α-cristobalite SiO₂(101) slab bearing 4.9 single silanols (≡Si-OH) per square nanometer of surface, band of the Hf-O stretch of OH bonded to Hf (the highest in wavenumber of 3 such; one mode per cell) at the reacting site before the step Hf-O-H* + AlMe3 → Hf-O-AlMe2* + CH4 (earlier: HfCl4 binds at O-H and loses Cl as HCl, then H2O replaces the grafted group's Cl with OH, releasing HCl (three times)), 1.6 nm² per periodic cell by r2SCAN+rVV10 (remark: not checked against measurements; less sure, as it couples to atoms that were held) → absolute IR intensity A per cell (E-field perpendicular to the surface) 96 km/mol